Simulation summary

AlRuY [P-6m2] by WC -> average DOS within approximately ±0.2 eV of the Fermi level 0.651 states/eV per atom, average electron speed at the Fermi level 4.570 10⁵ m/s
SeSiZr3 [Cmcm], (001)-plane biaxial strain: +2.4%, cell clamped out of plane by GGA-PBEsol -> average DOS within approximately ±0.2 eV of the Fermi level 0.670 states/eV per atom, strain energy per atom 17.75 meV per atom, average in-plane stress (σ_xx + σ_yy)/2 (tensile > 0) 5.439 GPa
C2Hf2V [R-3m] by GGA-PBEsol -> average DOS within approximately ±0.2 eV of the Fermi level 0.627 states/eV per atom, Hill shear modulus 59.91 GPa, Young's modulus (Voigt–Reuss–Hill average) 161.2 GPa, stiffness matrix element C11 362.6 GPa, stiffness matrix element C12 67.04 GPa, stiffness matrix element C13 91.82 GPa
ScRhPt2 [P4/mmm], -2% uniaxial strain along [100] by HSE -> average DOS within approximately ±0.2 eV of the Fermi level 0.590 states/eV per atom, average electron speed at the Fermi level 5.718 10⁵ m/s, strain energy per atom 4.424 meV per atom, uniaxial stress σ (positive in tension) -4.519 GPa